Simulation summary

Crystal; Case; Theory; Remark; Result
methyl-terminated amorphous SiO2 with residual OH (2.8 Si-CH3 and 1.4 OH per nm²), a model of SiOCH; "reaction [C4H12NSi]* + Ru(chd)(CO)3 → [C4H12NSi]Ru(chd)(CO)2* + CO (Ru(chd)(CO)3 = tricarbonyl(1,3-cyclohexadiene)ruthenium) at a full inhibitor layer of bis(dimethylamino)dimethylsilane (bound by SiMe2(NMe2)2 + H* → SiC4H12N* + C2H7N; 0.7 per nm²), supercell area of 1.45 nm²"; HSE06-D3(BJ)//r2SCAN+rVV10; "not checked against measurements; an unconfirmed saddle; one patch of a glass that a learned potential made; the slab may have a lower form"; "apparent barrier (transition state vs. separated reactants) 1.27 eV; activation barrier from the adsorbed state 1.97 eV"
bare Ru(0001); "reaction Ru(dmbd)(CO)3 → Ru(dmbd)(CO)2* + CO* (Ru(dmbd)(CO)3 = tricarbonyl(2,3-dimethylbutadiene)ruthenium) at a full inhibitor layer of butanethiol (bound by BuSH → C4H9S* + ½ H2; 5.7 per nm²), 1.57 nm² cell"; rev-vdW-DF2//r2SCAN+rVV10; "not checked against measurements; other bonds change too; the inhibitors move aside, over an unknown barrier; the top may be a constrained point on the way into the layer"; apparent barrier (transition state vs. separated reactants) 3.79 eV